DFT results

1. bare tetragonal SrTiO3(001), TiO2-ended, etch step NF3(g) → F (on 1 Ti) + NF2 (on 1 Ti), where the NF2 is held only through its F, with no bond from its N to the surface (NF3 breaking its N-F bond), 1.21 nm² cell: transition-state theory on HSE06-D3(BJ)//r2SCAN+rVV10 (remark: not checked against measurements) log10 r (r in s⁻¹ per free site) from the gas phase at 1 Torr, 25 °C -5.1, log10 r (r in s⁻¹ per free site) from the gas phase at 1 Torr, 250 °C -1.8, log10 r (r in s⁻¹ per free site) from the gas phase at 1 Torr, 600 °C 0.2, log10 k (k in s⁻¹) at 25 °C, starting from the adsorbed state 0.0, log10 k (k in s⁻¹) at 250 °C, starting from the adsorbed state 5.8, log10 k (k in s⁻¹) at 600 °C, starting from the adsorbed state 8.9
2. rutile-phase TiO2 with 1 substitutional Ge on the Ti sublattice per 8-formula-unit supercell, (110) thin film at an equibiaxial strain of 0%, C2/m phase, axes of the rutile prototype with a ≤ b: PBEsol (remark: the same calculation in PBEsol on the r2SCAN+rVV10 structure missed its lab check; for one orientation of the dopants) high-frequency dielectric constant along a 6.76, clamped-ion permittivity along the b axis 6.76, optical-frequency dielectric constant for E ∥ c 8.14